Computed values

According to DFT-r2SCAN, the P63mc phase of GaN incorporating 2.7×10²¹ Zr atoms per cm³ in place of 6.25% of its Ga atoms (without spin-orbit coupling, periodic arrangement of neutral dopant atoms, undoped bulk r2SCAN cell dimensions) (remark: not checked against measurements) has a calculated undoped host band gap of 2.327 eV.

At the HSE06 on r2SCAN geometries level, R3m InGaZnO₄ with 11.1% of the Ga atoms replaced by As (1.4×10²¹ cm⁻³) (crystal with separate Ga and Zn layers, neutral dopants in a periodic supercell, undoped r2SCAN lattice parameters, C_s site symmetry, without SOC) (remark: not checked against measurements) shows a calculated undoped host band gap of 2.995 eV.

According to DFT-r2SCAN, R3m InGaZnO₄ with 11.1% of the Ga atoms replaced by Pb (1.4×10²¹ cm⁻³) (crystalline, separate Ga and Zn layers, periodic dopants (q = 0), undoped r2SCAN cell, w/o SOC) (remark: not checked against measurements) has a calculated undoped host band gap of 1.749 eV.

At the DFT-r2SCAN level, R3m InGaZnO₄ with 11.1% of the In atoms replaced by Te (1.4×10²¹ cm⁻³) (crystal with separate Ga and Zn layers, neutral dopants in a periodic supercell, undoped r2SCAN lattice parameters, C_s site symmetry, without SOC) (remark: not checked against measurements) shows a calculated undoped host band gap of 1.749 eV.